DFT results

harmonic transition-state theory on rev-vdW-DF2 run on surface reaction cyclo[CCH(O)CH2CH2CCHCH2CH2](ads) → cyclo[CCCH2CH2CCH(O)CH2CH2](ads) + H(ads) on Ir(100) (remark: this method missed its lab check on barriers) finished: log10(k_f/s⁻¹) at 200 °C = 11.6, log10(k_f/s⁻¹) at 300 °C = 11.9, log10(k_f/s⁻¹) at 400 °C = 12.1, log10 of the reverse reaction rate per site in s⁻¹ at unit coverages and 300 °C = 6.7
harmonic transition-state theory on RPBE//rev-vdW-DF2 run on reaction Pt(CH3)3(Cp)* + O* → Pt(cyclo[CCHCHCHCH])(CH3)3* + OH* on Pt(111) finished: log10 of the forward rate constant in site⁻¹ s⁻¹ at 200 °C and unit coverages = 7.3, log10 of the forward rate constant in site⁻¹ s⁻¹ at 300 °C and unit coverages = 8.4, log10 of the forward rate constant in site⁻¹ s⁻¹ at 400 °C and unit coverages = 9.1